First-principles data

Task: estimate the r2SCAN result for Cl at the Σ5 (001) twist grain boundary in fcc Rh (most stable site, one solute atom per 0.72 nm²).
Answer: distance from the Cl solute to the nearest Rh atom 2.26 Å, Bader charge of the chlorine solute -0.41 e and Voronoi cell volume of the Cl solute 15.3 Å^3

Q: What does r2SCAN give for Cl at the coincidence interface of Rh(111) with Ta-terminated WC-type TaN(0001) (most stable site, one solute atom per 1.00 nm², matched at 16:13 surface cells, rotated by 13.9°, TaN strained by 1.5% and 1.5%) (remark: an idealized interface, with no sites tried inside the TaN)?
A: The distance from the Cl solute to the nearest Rh atom is 2.39 Å, the Bader charge of the chlorine solute is -0.43 e and the Voronoi cell volume of the Cl solute is 14.8 Å^3.